{"formula": "tetragonal (P42/nmc) HfO2:Nd with Nd at a cation-site fraction of 6.25% and compensating V_O at an O-site fraction of 1.56%", "case": "clamped to the polar phase's (001) plane at -2% biaxial strain, in its own lowest orientation, one quasi-random Hf30Nd2O63 cell", "xc": "r2SCAN+rVV10", "remark": "the tetragonal cell is distorted, and is tetragonal only on average", "volume per cation site [Å³]": 32.80, "mean in-plane stress (positive if tensile) [GPa]": -8.1}
{"formula": "polar orthorhombic (Pca21) Hf0.5Zr0.5O2 with Gd on 6.25% of the cation sites and Ta on 6.25% of the cation sites", "case": "stress-free, one quasi-random Hf14Zr14Gd2Ta2O64 cell, lowest unconstrained path found for polarization reversal in 32 formula units", "xc": "r2SCAN+rVV10", "remark": "4f levels left out", "volume per cation site (at the transition state) [Å³]": 33.87, "calculated band gap (at the transition state) [eV]": 4.38}
{"formula": "zinc blende Al0.67Sc0.33N with Hf on 6.25% of the cation sites and compensating vacancies on 2.08% of the cation sites", "case": "stress-free, one quasi-random Al28Sc16Hf3N48 cell", "xc": "r2SCAN+rVV10", "volume per cation site [Å³]": 23.94}
{"formula": "wurtzite AlN with Ca on 16.7% of the cation sites and Hf on 16.7% of the cation sites", "case": "stress-free, one quasi-random Al32Ca8Hf8N48 cell, uniform polarization reversal through the layered hexagonal structure", "xc": "r2SCAN+rVV10", "volume per cation site (at the transition state) [Å³]": 23.04, "c/a ratio (at the transition state)": 1.275, "calculated band gap (at the transition state) [eV]": 1.28}
{"formula": "zinc blende AlN", "case": "stress-free", "xc": "r2SCAN+rVV10", "volume per cation site [Å³]": 20.80}
{"formula": "tetragonal (P42/nmc) Hf0.5Zr0.5O2:Al with Al at a cation-site fraction of 6.25% and compensating V_O at an O-site fraction of 1.56%", "case": "clamped to the polar phase's (111) plane at -1% biaxial strain, in its own lowest orientation, one quasi-random Hf15Zr15Al2O63 cell", "xc": "r2SCAN+rVV10", "remark": "the tetragonal cell is distorted, and is tetragonal only on average", "volume per cation site [Å³]": 33.19, "mean in-plane stress (positive if tensile) [GPa]": 0.6}
{"formula": "wurtzite Al0.75Sc0.25N with Y on 4.17% of the cation sites", "case": "stress-free, one quasi-random Al34Sc12Y2N48 cell, lowest unconstrained path found for polarization reversal in 48 formula units", "xc": "r2SCAN+rVV10", "volume per cation site (at the transition state) [Å³]": 23.29, "c/a ratio (at the transition state)": 1.545, "calculated band gap (at the transition state) [eV]": 3.13}
{"formula": "polar orthorhombic (Pca21) Hf0.5Zr0.5O2 with Mn on 3.12% of the cation sites and compensating vacancies on 1.56% of the O sites", "case": "stress-free, one quasi-random Zr16Hf15MnO63 cell", "xc": "r2SCAN+rVV10", "volume per cation site [Å³]": 33.53, "mean polar displacement of the anions from their fluorite sites [Å]": 0.276, "net spin moment of the cell (from a start with parallel spins) [μB]": 5}
{"formula": "wurtzite-type Al0.75Sc0.25N substituted with magnesium on 12.5% of the cation sites and compensating nitrogen vacancies on 4.17% of the nitrogen sites", "case": "stress-free, one quasi-random Al30Sc12Mg6N46 cell, uniform polarization reversal through the layered hexagonal structure", "xc": "r2SCAN+rVV10", "volume per cation site (at the transition state) [Å³]": 22.18, "c/a ratio (at the transition state)": 1.316, "calculated band gap (at the transition state) [eV]": 0.87}
{"formula": "polar orthorhombic (Pca21) ZrO2 with La on 3.12% of the cation sites and Ta on 3.12% of the cation sites", "case": "stress-free, one quasi-random Zr30LaTaO64 cell, uniform polarization reversal through the tetragonal structure", "xc": "r2SCAN+rVV10", "volume per cation site (at the transition state) [Å³]": 34.29, "calculated band gap (at the transition state) [eV]": 4.33}
{"formula": "antipolar orthorhombic (Pbca) HfO2 with Sc on 6.25% of the cation sites, compensating vacancies on 1.56% of the O sites and uncompensated vacancies on 3.12% of the O sites", "case": "stress-free, one quasi-random Hf30Sc2O61 cell", "xc": "r2SCAN+rVV10", "volume per cation site [Å³]": 32.73}
{"formula": "Ti:HfO2 in the antipolar Pbca phase, 6.25 cation% Ti", "case": "clamped to the polar phase's (111) plane at 0% biaxial strain, in its own lowest orientation, one quasi-random Hf30Ti2O64 cell", "xc": "r2SCAN+rVV10", "volume per cation site [Å³]": 32.68, "mean in-plane stress (positive if tensile) [GPa]": 1.3}